{"formula": "Hg5Se3Te2", "sg": "R3m, #160", "xc": "DFT (LDA)", "theoretical band gap [eV]": 0.00}